Calculated properties

Ge1 O8 Ti1 Zr2 in No. 35, with the lattice vectors of HfZr2TiO8 by HSE06 -> ⟨d_NN⟩ 1.971 Å, mean bond length between the Ge site and its 6 nearest neighbours 1.967 Å
Ag1 Al1 Pd2 in No. 123 by HSE06 -> C13 116.0 GPa, C33 165.7 GPa, C44 70.02 GPa, ν_VRH 0.338, aggregate compressional wave velocity V_P 4.588 km s⁻¹, aggregate shear-wave velocity V_S 2.272 km s⁻¹
Se1 Zn1 in No. 156, +3% biaxial strain parallel to (0001) by r2SCANh -> computed bandgap 2.2 eV; vs lab value: unstrained Se1 Zn1 (phase not stated): band gap = 2.8 eV (77 K)
Al2 Ba1 Hg2 Sc1 in No. 164 by r²SCAN (remark: without LO-TO splitting) -> highest Γ-point phonon frequency 273 cm⁻¹
Na4SSe in P4/mmm by PET-MAD-S 1.6 (machine-learned potential) -> formation energy -1.3 eV atom⁻¹
Co1 O2 Sn1 in No. 194 by GGA-PBEsol (remark: without LO-TO splitting) -> highest Γ-point phonon frequency 557 cm⁻¹
Cs1 I6 In2 Y1 in No. 146 by DD-PBE0 -> computed bandgap 3.6 eV
Cu2Al2S3Te in C2 by LDA+SOC -> average electron effective mass 0.20 mₑ